First-principles data

Q: What does r2SCAN+U give for a (10$\bar{1}$)-oriented surface of Ca$_5$VO$_6$ (space group C2/m, monoclinic) (terminated by Ca$_5$VO$_6$ over Ca$_5$VO$_6$)?
A: The surface LUMO depth below the bulk conduction band minimum is 0.94 eV and the azimuthally averaged tensile surface stress is 2.1 N/m.